[GGA-PBE] delta-molybdenum mononitride [P6₃mc], +0.75% [0001] uniaxial strain (remark: doubtful): elastic strain energy = 0.930 meV per atom